ordered Hf0.75Zr0.25S2, Te atom occupying a S lattice site (next to 2 Hf and 1 Zr) in a sheet, 1 in 24; HSE06; CBM depth below vacuum: 5.0 eV
monoclinic CaTlI3 [P2_1/m], two-dimensional structure, 1 layer; r²SCAN+rVV10; CBM depth below vacuum: 2.5 eV
Sn2S3Te, sheet; HISS; CBM depth below vacuum: 5.3 eV
monoclinic Sr2SnS3 [C2/c], (001) surface, 11.9 Å film; HSEsol; CBM depth below vacuum: 1.4 eV
monoclinic Sr2GeNAs [P2_1/m], (010) surface, 7.9 Å film; mBEEF; CBM depth below vacuum: 2.7 eV
orthorhombic Rb2PtTe2 [Immm], (100) surface, 4.0 Å film; HSE06; CBM depth below vacuum: 3.6 eV
rhombohedral BeHgS2 [R3m], (11-20) surface, 7.5 Å film; LDA+SOC; CBM depth below vacuum: 4.5 eV
wurtzite CdO, (11-20) surface, 7.2 Å film; PBEsol+D3; CBM depth below vacuum: 5.2 eV
monoclinic CsCaMnCl6 [C2], (100) surface, 10.4 Å film; LDA; CBM depth below vacuum: 6.1 eV
monoclinic In5GaTeSe5 [Cm], two-dimensional structure, 1 layer; r²SCAN+D3(BJ) (remark: doubtful); CBM depth below vacuum: 4.2 eV
rhombohedral MgCN2 [R-3m], (11-20) surface, 9.8 Å film; LDA; CBM depth below vacuum: 2.2 eV
perovskite InCrO3, (100) surface, 10.7 Å film; vdW-DF2 (remark: not the ground state); CBM depth below vacuum: 5.1 eV
monoclinic ScBi3O6 [P2_1/c], (010) surface, 12.3 Å film; HSE12s (remark: doubtful: the cell may not be fully relaxed); CBM depth below vacuum: 2.8 eV
ScBr3, two-dimensional structure; MS-PBEl; CBM depth below vacuum: 3.8 eV
monoclinic Ga6Te4SeS [Cm], two-dimensional structure, 2 layers; HSE06+D3(BJ) (remark: doubtful); CBM depth below vacuum: 3.6 eV
rhombohedral ordered Cd0.75Hg0.25S0.5Se0.5 [R3m], (11-20) surface, 10.5 Å film; N12; CBM depth below vacuum: 4.3 eV
CdGe2O5 [P-1], (100) surface, 9.7 Å film; PBEsol; CBM depth below vacuum: 5.4 eV
ScCuSe2, (110)-oriented slab, about 11 Å thick (on the ordered crystal's own axes); PBEsol; CBM depth below vacuum: 4.3 eV
trigonal CsNaPH [P3m1], (11-20) surface, 15.2 Å film; optB86b-vdW; CBM depth below vacuum: 2.3 eV
monoclinic Cd3Zn3S4Se2 [C2], (100) surface, 6.0 Å film; EV93; CBM depth below vacuum: 3.3 eV
tetragonal MgGa2Te4 [I-42m], (101) surface, 21.4 Å film; r²SCAN+rVV10; CBM depth below vacuum: 4.4 eV
Pb3Sn2SSe4 [I4/mmm], (100) surface, 4.2 Å film; HSEsol; CBM depth below vacuum: 3.3 eV
rhombohedral ZrBrCl [R3m], two-dimensional structure, 1 layer; LDA (remark: doubtful); CBM depth below vacuum: 3.4 eV
Cs2SnBrI3 [Immm], (100) surface, 14.4 Å film; r2SCAN; CBM depth below vacuum: 3.1 eV